Calculated properties

Within DFT (PBE), Sb substituting for Sn in Cd2SnSe3 [P-3m1] (1 in 4) is found to have a DOS within ~0.4 eV of EF of 0.135 states/eV per atom.
Within DFT-LDA, a neutral vacancy on the gallium sublattice (V_Ga) in GaNb2C [P63/mmc, no. 194] (32 atoms/cell) is found to have a DOS within ~0.4 eV of EF of 0.429 states/eV per atom.
Within r2SCAN+rVV10, MoNbSe2Te2 [P-6m2, no. 187] (remark: doubtful) is found to have a DOS within ~0.4 eV of EF of 0.475 states/eV per atom.
Within DFT (PBE), LiCa3 [Pm-3m] is found to have a DOS within ~0.4 eV of EF of 0.986 states/eV per atom, an unscreened plasma energy averaged over polarisation directions of 3.607 eV and a (ρλ)_avg over directions of 15.50 10⁻¹⁶ Ω m².
Within DFT (PBE), a gold-for-silver substitution (Au_Ag) (6-fold site) in Ag4EuSb2 [R-3m, no. 166] (25% Au-doped) (remark: doubtful) is found to have a DOS within ~0.4 eV of EF of 0.558 states/eV per atom and a spin polarization near the Fermi level of 69.43 %.
PbSnGe2Si2 [P1, no. 1] was studied in DFT (PBE), where its DOS within ~0.4 eV of EF equals 0.223 states/eV per atom.
Within DFT-LDA, MoN [P63/mmc] is found to have a DOS within ~0.4 eV of EF of 0.403 states/eV per atom.
V substituting for Ti in ZrTiInC [P-6m2] (25% V) was studied in DFT (PBE), where its DOS within ~0.4 eV of EF equals 0.416 states/eV per atom.
Within DFT (PBE), a neutral vacancy on the carbon sublattice (V_C) in HfBaCCl [R3m, no. 160] (28 atoms/cell) is found to have a DOS within ~0.4 eV of EF of 0.447 states/eV per atom.
Within DFT (PBEsol), Li4Cd2SnPd [P4/mmm] is found to have a DOS within ~0.4 eV of EF of 0.286 states/eV per atom and an excess enthalpy over a mechanical mixture of Fm-3m Li2CdPd and Fm-3m Li2CdSn of 19.03 meV atom⁻¹.
Within AM05, ZrTiGe2Si2 [F222] is found to have a DOS within ~0.4 eV of EF of 0.361 states/eV per atom.
A neutral vacancy on the zirconium sublattice (V_Zr) in ZrHfCN [R3m, no. 160] (28 atoms/cell) was studied in rSCAN, where its DOS within ~0.4 eV of EF equals 0.163 states/eV per atom.